Calculated properties

La2MnCo3As4 (P-4m2) by r2SCAN meta-GGA → modulus of rigidity 61.2 GPa, E-modulus 152 GPa, Poisson's ratio 0.25, crystallographic density Dx 7.63 g/cm^3, bulk modulus (K) 99.6 GPa, elastic anisotropy index Aᵁ 0.12
NaPrTe₂ (Fd3̄m) by r2SCAN+rVV10 → modulus of rigidity 20.2 GPa, E-modulus 50.2 GPa, Poisson's ratio 0.24, crystallographic density Dx 5.22 g/cm^3, bulk modulus (K) 32.6 GPa, elastic anisotropy index Aᵁ 0.29
AgO₄P (C2/c) by r2SCAN meta-GGA → modulus of rigidity 21.0 GPa, E-modulus 51.9 GPa, Poisson's ratio 0.23, crystallographic density Dx 4.09 g/cm^3, bulk modulus (K) 28.5 GPa, elastic anisotropy index Aᵁ 6.0
Ge₆HfV₆ (P6/mmm) by r2SCAN meta-GGA → modulus of rigidity 115 GPa, E-modulus 281 GPa, Poisson's ratio 0.21, crystallographic density Dx 7.92 g/cm^3, bulk modulus (K) 164 GPa, elastic anisotropy index Aᵁ 0.01
Mg2HfIn (P4/mmm) by r2SCAN meta-GGA → modulus of rigidity 49.1 GPa, E-modulus 120 GPa, Poisson's ratio 0.23, crystallographic density Dx 6.75 g/cm^3, bulk modulus (K) 72.8 GPa, elastic anisotropy index Aᵁ 0.57
PtRuV₂ (C2/m) by r2SCAN meta-GGA → modulus of rigidity 105 GPa, E-modulus 275 GPa, Poisson's ratio 0.31, crystallographic density Dx 12 g/cm^3, bulk modulus (K) 240 GPa, elastic anisotropy index Aᵁ 0.35
FeO₇RuY₂ (Imma) by r2SCAN+U → modulus of rigidity 97.2 GPa, E-modulus 249 GPa, Poisson's ratio 0.28, crystallographic density Dx 5.70 g/cm^3, bulk modulus (K) 190 GPa, elastic anisotropy index Aᵁ 0.03
Al₂Co₃Mg (P4/mmm) by r2SCAN meta-GGA → modulus of rigidity 108 GPa, E-modulus 249 GPa, Poisson's ratio 0.15, crystallographic density Dx 5.87 g/cm^3, bulk modulus (K) 116 GPa, elastic anisotropy index Aᵁ 0.42